Calculated properties

[GGA-PBEsol] MgZn2O3 (P3m1), at 16 GPa: lowest zone-center optical phonon frequency (negative if imaginary) = 57.99 1/cm, orientationally averaged electronic relative permittivity εr,∞ = 4.130, long-wavelength refractive index n∞ averaged over polarisation directions = 2.032
[GGA-PBEsol] Pb2SnTiO6 (P4mm): volume = 13.2 Å³ per atom
[MACE-MPA-0 (machine-learned potential)] Li2ZrMoO4 (P-6m2): volume = 10.8 Å³ per atom
[r²SCAN] RuCo3Si8 (Cmmm), at 5 GPa: density of electronic states g(E) within roughly 0.4 eV on either side of the Fermi level = 0.372 states/eV per atom